Computed values

Q: What does DFT (r2SCAN) give for Nb5CrRu4 [P4/mmm]?
A: The reflectance at 450 nm is 59 %, the reflectance at 550 nm is 60 %, the reflectance at 633 nm is 61 % and the reflectance at 650 nm is 60 %.

Task: estimate the DFT (r2SCAN) result for YAl2Sn [P4/mmm, no. 123].
Answer: reflectance at 450 nm 66 %, reflectance at 550 nm 66 %, reflectance at 633 nm 64 % and reflectance at 650 nm 64 %

Q: What does DFT (r2SCAN) give for TaNbPd [I4mm, no. 107]?
A: The reflectance at 450 nm is 57 %, the reflectance at 550 nm is 60 %, the reflectance at 633 nm is 63 % and the reflectance at 650 nm is 63 %.

Task: estimate the DFT (r2SCAN) result for TiPd5 [Cmmm, no. 65].
Answer: reflectance at 450 nm 66 %, reflectance at 550 nm 67 %, reflectance at 633 nm 67 % and reflectance at 650 nm 67 %

Q: What does DFT (r2SCAN) give for MgNi2RuC [P4/mmm, no. 123]?
A: The reflectance at 450 nm is 45 %, the reflectance at 550 nm is 58 %, the reflectance at 633 nm is 60 % and the reflectance at 650 nm is 61 %.

Task: estimate the DFT (r2SCAN) result for Zr2TaAl [P4/mmm, no. 123].
Answer: reflectance at 450 nm 58 %, reflectance at 550 nm 50 %, reflectance at 633 nm 50 % and reflectance at 650 nm 51 %

Q: What does DFT (r2SCAN) give for Sc8RhIn3 [P63mc, no. 186]?
A: The reflectance at 450 nm is 45 %, the reflectance at 550 nm is 51 %, the reflectance at 633 nm is 54 % and the reflectance at 650 nm is 53 %.

Task: estimate the DFT (r2SCAN) result for MgZn3Al [P21/m, no. 11].
Answer: reflectance at 450 nm 82 %, reflectance at 550 nm 79 %, reflectance at 633 nm 76 % and reflectance at 650 nm 76 %

Q: What does DFT (r2SCAN) give for Sc5RuRh4 [P4/mmm, no. 123]?
A: The reflectance at 450 nm is 33 %, the reflectance at 550 nm is 42 %, the reflectance at 633 nm is 57 % and the reflectance at 650 nm is 59 %.

Q: What does DFT (r2SCAN) give for HoAl3 [R-3m, no. 166]?
A: The reflectance at 450 nm is 61 %, the reflectance at 550 nm is 61 %, the reflectance at 633 nm is 62 % and the reflectance at 650 nm is 61 %.

Q: What does DFT (r2SCAN) give for Mn2Co2NiRhGa2 [P-4m2, no. 115]?
A: The reflectance at 450 nm is 47 %, the reflectance at 550 nm is 53 %, the reflectance at 633 nm is 51 % and the reflectance at 650 nm is 50 %.

Q: What does DFT (r2SCAN) give for Ti2NiPd6 [Fmmm]?
A: The reflectance at 450 nm is 62 %, the reflectance at 550 nm is 57 %, the reflectance at 633 nm is 58 % and the reflectance at 650 nm is 58 %.

Q: What does DFT (r2SCAN) give for Sc5Mg2Rh2In [P4/mbm]?
A: The reflectance at 450 nm is 46 %, the reflectance at 550 nm is 50 %, the reflectance at 633 nm is 51 % and the reflectance at 650 nm is 51 %.

Q: What does DFT (r2SCAN) give for Y5Rh2Ge [I4/mcm]?
A: The reflectance at 450 nm is 49 %, the reflectance at 550 nm is 48 %, the reflectance at 633 nm is 52 % and the reflectance at 650 nm is 53 %.

Q: What does DFT (r2SCAN) give for Sc4SnSe3 [I4/mmm, no. 139]?
A: The reflectance at 450 nm is 38 %, the reflectance at 550 nm is 38 %, the reflectance at 633 nm is 37 % and the reflectance at 650 nm is 37 %.

Q: What does DFT (r2SCAN) give for La4Al5Br2 [Cmmm, no. 65]?
A: The reflectance at 450 nm is 39 %, the reflectance at 550 nm is 46 %, the reflectance at 633 nm is 43 % and the reflectance at 650 nm is 44 %.